DFT results

TiO2 (Fd-3m)
functional: PBEsol
remark: without LO-TO splitting
highest optical phonon frequency at Γ: 990 cm-1
measured: TiO2 (rutile, P42/mnm): highest zone-centre phonon 826 cm⁻¹ (B2g, highest Raman-active mode)